Computed values

formula, symmetry, functional, first-shell ⟨d⟩ at the Zn site [Å]
trizinc dinitride (Zn3N2), C2/m, DFT-r2SCAN, 2.182
S3TeZn4, Pm, r2SCAN+rVV10, 2.728